Simulation summary

InAl3Se4 (R3m) | r²SCAN+rVV10 with independent particles and HSE06's gap, at long wavelengths | zero-frequency birefringence at the independent-particle level 0.088 | independent-particle refractive index in the long-wavelength limit 2.55